Simulation summary

hybrid DFT (HSE06) gives interstitial C next to interstitial C in 4H-SiC [P63mc] (net spin 1 μB at charge +1 and 0 μB at charge 0) (remark: from an extrapolated curve; such barriers missed their lab check, and real ones can be far lower) a classical hole capture barrier at charge 0 from the configuration coordinate diagram of 0.05 eV.
DD-r2SCAN predicts that a complex of substitutional germanium on the silicon site and an oxygen monovacancy in alpha-quartz silicon(IV) oxide [P3221] (overall spin moment 1 μB when the defect charge is +1, 0 μB when it is 0, metastable arrangement when it is +1) (remark: one charge is never the lowest (negative U); one vibration describes it poorly; such barriers missed their lab check, and real ones can be far lower) has a classical hole capture barrier at charge 0 from the configuration coordinate diagram of 0.30 eV and a hole capture barrier from Marcus theory (initial charge state 0) of 0.02 eV.
hybrid DFT (HSE06) gives substitutional carbon on the oxygen site in magnesium monoxide [Fm-3m] (N↑ − N↓ equivalent to 1 μB at q = -1 and 0 μB at q = -2) (remark: the carrier changes its orbital on the way; such barriers missed their lab check, and real ones can be far lower) a classical thermal barrier for electron capture from the 1D configuration-coordinate model, starting charge state -1 of 0.06 eV and a nonradiative electron capture barrier in the Marcus approximation, charge state -1 before capture of 0.06 eV.
HISS predicts that an arsenic monovacancy in B3 aluminium arsenide (N↑ − N↓ equivalent to 0 μB at q = +3 and 1 μB at q = +2) (remark: one charge is never the lowest (negative U); such barriers missed their lab check, and real ones can be far lower) has a classical hole capture barrier at charge +2 from the configuration coordinate diagram of 0.00 eV and a hole capture barrier from Marcus theory (initial charge state +2) of 0.01 eV.
DD-r2SCAN gives substitutional germanium on the hafnium site in ordered Hf0.5Zr0.5O2 [Pc] (N↑ − N↓ equivalent to 1 μB at q = -1 and 0 μB at q = -2) (remark: one charge is never the lowest (negative U); the host also self-traps holes; such barriers missed their lab check, and real ones can be far lower) a classical hole capture barrier at charge -2 from the configuration coordinate diagram of 1.93 eV and a hole capture barrier from Marcus theory (initial charge state -2) of 1.50 eV.
DD-r2SCAN predicts that a complex of substitutional sulfur on the oxygen site and a gallium monovacancy in beta-gallium sesquioxide (with the Ga site 4-coordinated by O (⟨d⟩ = 1.84 Å) and the O site 3-coordinated by Ga (⟨d⟩ = 1.87 Å), net spin moment 1 μ_B at q = +2, 0 μ_B at q = +1, q = +1 metastable) (remark: it has rearranged away from the named sites; one charge is never the lowest (negative U); the same atoms are lower as another defect; from an extrapolated curve; such barriers missed their lab check, and real ones can be far lower) has a classical thermal barrier for electron capture from the 1D configuration-coordinate model, starting charge state +2 of 0.01 eV.
DFT (r2SCAN) gives Hf on Si's site next to a vacancy of N in β-Si3N4 [P63/m] (on the N site with 3 Si neighbours at a mean 1.73 Å, net spin 1 μB at charge +2 and 0 μB at charge +1) (remark: one charge is never the lowest (negative U); one vibration describes it poorly; one charge would lose its carrier to a band; such barriers missed their lab check, and real ones can be far lower) a classical hole capture barrier at charge +1 from the configuration coordinate diagram of 0.65 eV.
hybrid DFT (HSE06) predicts that a complex of substitutional magnesium on the aluminum site and an interstitial hydrogen atom in corundum (aluminum(III) oxide) (N↑ − N↓ equivalent to 2 μB at q = +2 and 1 μB at q = +1) (remark: it has rearranged away from the named sites; one charge is never the lowest (negative U); such barriers missed their lab check, and real ones can be far lower) has a classical hole capture barrier at charge +1 from the configuration coordinate diagram of 0.13 eV.
HISS predicts that Cr on B's site in cubic BAs [F-43m] (net spin 3 μB at charge 0 and 4 μB at charge -1) (remark: from an extrapolated curve; such barriers missed their lab check, and real ones can be far lower) has a classical thermal barrier for electron capture from the 1D configuration-coordinate model, starting charge state 0 of 1.19 eV and a classical hole capture barrier at charge -1 from the configuration coordinate diagram of 1.93 eV.
hybrid DFT (HSE06) gives substitutional indium on the hafnium site in o-hafnium(IV) oxide [Pca21] (N↑ − N↓ equivalent to 1 μB at q = -2 and 0 μB at q = -3) (remark: one charge is never the lowest (negative U); the same atoms are lower as another defect; such barriers missed their lab check, and real ones can be far lower) a classical thermal barrier for electron capture from the 1D configuration-coordinate model, starting charge state -2 of 0.09 eV.
DFT (r2SCAN) predicts that Ni on La's site in hexagonal La2O3 [P-3m1] (net spin 2 μB at charge -1 and 1 μB at charge -2, in a metastable form at charge -1) (remark: it has rearranged away from the named sites; such barriers missed their lab check, and real ones can be far lower) has a classical thermal barrier for electron capture from the 1D configuration-coordinate model, starting charge state -1 of 0.11 eV and a nonradiative electron capture barrier in the Marcus approximation, charge state -1 before capture of 0.10 eV.
HISS gives substitutional manganese on the titanium site in anatase titanium(IV) oxide [I41/amd] (N↑ − N↓ equivalent to 3 μB at q = 0 and 4 μB at q = -1) (remark: the host also self-traps holes; such barriers missed their lab check, and real ones can be far lower) a classical hole capture barrier at charge -1 from the configuration coordinate diagram of 0.38 eV and a hole capture barrier from Marcus theory (initial charge state -1) of 0.29 eV.
HISS predicts that a complex of an indium monovacancy and an oxygen monovacancy in bixbyite diindium trioxide [Ia-3] (indium site having 6 oxygen neighbours, mean distance 2.19 Å, excess of spin-up over spin-down worth 1 μB at charge 0 and 0 μB at charge -1) (remark: one charge is never the lowest (negative U); such barriers missed their lab check, and real ones can be far lower) has a classical thermal barrier for electron capture from the 1D configuration-coordinate model, starting charge state 0 of 0.01 eV and a nonradiative electron capture barrier in the Marcus approximation, charge state 0 before capture of 0.02 eV.
DD-r2SCAN gives interstitial Fe in zinc-blende GaAs [F-43m] (net spin 4 μB at charge +2 and 3 μB at charge +1, in a metastable form at charge +2) (remark: one charge would lose its carrier to a band; such barriers missed their lab check, and real ones can be far lower) a classical hole capture barrier at charge +1 from the configuration coordinate diagram of 0.07 eV and a hole capture barrier from Marcus theory (initial charge state +1) of 0.07 eV.
DFT (r2SCAN) predicts that a sulfur monovacancy in sphalerite (zinc monosulfide) (N↑ − N↓ equivalent to 1 μB at q = -1 and 0 μB at q = -2) (remark: such barriers missed their lab check, and real ones can be far lower) has a classical thermal barrier for electron capture from the 1D configuration-coordinate model, starting charge state -1 of 0.07 eV, a nonradiative electron capture barrier in the Marcus approximation, charge state -1 before capture of 0.06 eV and a hole capture barrier from Marcus theory (initial charge state -2) of 1.95 eV.
DFT (r2SCAN) gives substitutional gold on the zirconium site in baddeleyite (zirconium(IV) oxide) (N↑ − N↓ equivalent to 1 μB at q = 0 and 0 μB at q = -1) (remark: one charge is never the lowest (negative U); the host also self-traps holes; from an extrapolated curve; such barriers missed their lab check, and real ones can be far lower) a classical hole capture barrier at charge -1 from the configuration coordinate diagram of 0.08 eV and a hole capture barrier from Marcus theory (initial charge state -1) of 0.11 eV.
HISS gives a complex of substitutional fluorine on the oxygen site and an interstitial fluorine atom in indium gallium zinc oxide [P2/m] (ordered cation arrangement, at the O site with 2 Ga and 2 Zn nearest neighbours, mean distance 1.99 Å, net magnetization 2 μB in charge state +2 and 1 μB in charge state +1, metastable structure in charge state +1) (remark: from an extrapolated curve; such barriers missed their lab check, and real ones can be far lower) a classical thermal barrier for electron capture from the 1D configuration-coordinate model, starting charge state +2 of 0.77 eV, a nonradiative electron capture barrier in the Marcus approximation, charge state +2 before capture of 0.76 eV and a hole capture barrier from Marcus theory (initial charge state +1) of 0.10 eV.
DFT (r2SCAN) predicts that a complex of a tellurium substitutional and an interstitial oxygen atom in elemental silicon-I (N↑ − N↓ equivalent to 1 μB at q = +1 and 0 μB at q = 0) (remark: depends on the cell's size; from an extrapolated curve; such barriers missed their lab check, and real ones can be far lower) has a classical thermal barrier for electron capture from the 1D configuration-coordinate model, starting charge state +1 of 0.21 eV.
hybrid DFT (HSE06) predicts that a complex of substitutional zinc on the aluminum site and an interstitial hydrogen atom in 2H-aluminium nitride (N↑ − N↓ equivalent to 1 μB at q = -1 and 0 μB at q = -2) (remark: one charge is never the lowest (negative U); the pair isn't bound at some charges; such barriers missed their lab check, and real ones can be far lower) has a classical thermal barrier for electron capture from the 1D configuration-coordinate model, starting charge state -1 of 0.22 eV, a nonradiative electron capture barrier in the Marcus approximation, charge state -1 before capture of 0.33 eV and a hole capture barrier from Marcus theory (initial charge state -2) of 0.40 eV.
DD-r2SCAN predicts that substitutional nitrogen on the oxygen site in rhombohedral lanthanum aluminium oxide (N↑ − N↓ equivalent to 1 μB at q = 0 and 0 μB at q = -1) (remark: from an extrapolated curve; such barriers missed their lab check, and real ones can be far lower) has a classical hole capture barrier at charge -1 from the configuration coordinate diagram of 0.58 eV.
hybrid DFT (HSE06) predicts that substitutional nickel on the yttrium site in cubic yttrium sesquioxide (on Y bonded to 6 O at 2.28 Å on average, magnetization 1 μB per cell at charge -2 and 0 μB per cell at charge -3, not the lowest-energy form at charge -3) (remark: it has rearranged away from the named sites; a lower electronic state was found; one charge would lose its carrier to a band; one vibration describes it poorly; such barriers missed their lab check, and real ones can be far lower) has a classical thermal barrier for electron capture from the 1D configuration-coordinate model, starting charge state -2 of 0.45 eV and a nonradiative electron capture barrier in the Marcus approximation, charge state -2 before capture of 0.39 eV.
DD-r2SCAN predicts that substitutional chromium on the indium site in zinc-blende indium monophosphide (N↑ − N↓ equivalent to 3 μB at q = 0 and 4 μB at q = -1) (remark: from an extrapolated curve; such barriers missed their lab check, and real ones can be far lower) has a classical thermal barrier for electron capture from the 1D configuration-coordinate model, starting charge state 0 of 0.19 eV and a classical hole capture barrier at charge -1 from the configuration coordinate diagram of 0.93 eV.
DFT (r2SCAN) predicts that substitutional silver on the silicon site in zinc-blende Si0.5Ge0.5 [F-43m] (atomically ordered alloy, net magnetization 1 μB/cell (q = 0), 2 μB/cell (q = -1)) (remark: the spin is unsure; the carrier changes its orbital on the way; such barriers missed their lab check, and real ones can be far lower) has a classical thermal barrier for electron capture from the 1D configuration-coordinate model, starting charge state 0 of 0.65 eV, a nonradiative electron capture barrier in the Marcus approximation, charge state 0 before capture of 0.72 eV and a hole capture barrier from Marcus theory (initial charge state -1) of 0.43 eV.
DFT (r2SCAN) predicts that a complex of substitutional iron on the gallium site and a nitrogen monovacancy in wurtzite gallium mononitride [P63mc] (N↑ − N↓ equivalent to 5 μB at q = +1 and 4 μB at q = 0) (remark: the carrier changes its orbital on the way; from an extrapolated curve; such barriers missed their lab check, and real ones can be far lower) has a classical thermal barrier for electron capture from the 1D configuration-coordinate model, starting charge state +1 of 0.22 eV.
DD-r2SCAN gives substitutional lithium on the beryllium site in bromellite (beryllium monoxide) (N↑ − N↓ equivalent to 2 μB at q = +1 and 1 μB at q = 0) (remark: from an extrapolated curve; such barriers missed their lab check, and real ones can be far lower) a classical hole capture barrier at charge 0 from the configuration coordinate diagram of 0.01 eV and a hole capture barrier from Marcus theory (initial charge state 0) of 0.01 eV.